DFT (r2SCAN) gives NbWIr₂ (P4/mmm, No. 123) a g(EF) of 0.65 per eV per atom. DFT (r2SCAN) gives Ni₂PtAl (I4̄m2, No. 119) a N_3d(EF) of Ni in states/(eV·Ni atom) of 1.80, a N_5d(EF) of Pt in states/(eV·Pt atom) of 0.56 and a N_3p(EF) of Al in states/(eV·Al atom) of 0.22. r2SCAN+rVV10 gives CsRb3Ag2P2 (Pm) a distance to the convex hull of 5 meV atom⁻¹, a cohesion energy of 2.50 eV/atom and a mass density of 4.42 g/cc. r2SCAN+rVV10 gives ordered Mg₀.₅Cd₀.₅Te (Pm, No. 6) a bulk elastic modulus of 24 GPa.